First-principles data

According to r²SCAN+D3(BJ), ordered GaSe₀.₅S₀.₅ (No. 160) (R3m order with 33% unlike pairs) has a total energy with respect to the P2/m-ordered phase of 6.319 meV per atom.
According to PET-OMat-S (machine-learned potential), SrCaPb2Te4 (Imma) (Imma order with 46% unlike pairs) has a total energy with respect to the P2/m-ordered phase of -0.013 meV per atom.
According to DFT (PBEsol), Ba4GeTeIBr (Imma) (Imma order with 100% unlike pairs) has a total energy with respect to the P2/m-ordered phase of 4.835 meV per atom and a hole effective mass (harmonic mean over directions) of 0.488 m_0.
At the CAM-B3LYP level, ordered Sr₂AsCl₀.₅Br₀.₅ (No. 1) (remark: doubtful: it includes the strain energy of another functional's geometry) shows a total energy with respect to the P2/m-ordered phase of -0.642 meV per atom.
According to SevenNet-0 (machine-learned potential), PSeSiTeY₄ (No. 74) (C2/m order with 50% unlike pairs) has a total energy with respect to the P2/m-ordered phase of 1.829 meV per atom.
According to HSE06 hybrid DFT, AuClI₂Rb₄ (No. 2) has a total energy with respect to the P2/m-ordered phase of 4.731 meV per atom.
According to DFT (PBEsol), ordered Ba₀.₅Sr₀.₂₅Ca₀.₂₅S (No. 2) has a total energy with respect to the P2/m-ordered phase of 19.48 meV per atom.
According to DFT (PBEsol), ordered Au₂Sn₀.₅Ge₀.₅Sb (No. 65) (remark: doubtful) has a total energy with respect to the P2/m-ordered phase of -2.476 meV per atom.
According to HSE06+D3, I₄LiY (No. 2) has a total energy with respect to the P2/m-ordered phase of -3.859 meV per atom.
At the rev-vdW-DF2 level, HfPtSe₈Zr₂ (No. 12) shows a total energy with respect to the P2/m-ordered phase of 35.53 meV per atom.
According to DFT-LDA, ordered Ta₀.₅Nb₀.₅C (No. 6) (remark: doubtful: it includes the strain energy of another functional's geometry) has a total energy with respect to the P2/m-ordered phase of 0.859 meV per atom.
According to optB86b-vdW, CaLaTe₄Y₂ (No. 74) (Imma order with 62% unlike pairs) (remark: doubtful: it includes the strain energy of another functional's geometry) has a total energy with respect to the P2/m-ordered phase of 19.07 meV per atom.
According to MACE-MPA-0 (machine-learned potential), CrN₄TiV₂ (No. 65) has a total energy with respect to the P2/m-ordered phase of 14.08 meV per atom.
At the DFT-LDA level, MgPbSn₂Te₄ (No. 74) (Imma order with 62% unlike pairs) (remark: doubtful: it includes the strain energy of another functional's geometry) shows a total energy with respect to the P2/m-ordered phase of 0.962 meV per atom.
According to TM, SrCaSnGeSe4 (P1) (remark: doubtful: it includes the strain energy of another functional's geometry) has a total energy with respect to the P2/m-ordered phase of -20.72 meV per atom.